Simulation summary

compound & symmetry & method & formation energy [eV per atom] \\
\hline
Ba4Fe5O11 & P1 & r²SCAN+U & -2.19 \\
RbZn2Sb2 & I4/mmm & r²SCAN+rVV10 & -0.33 \\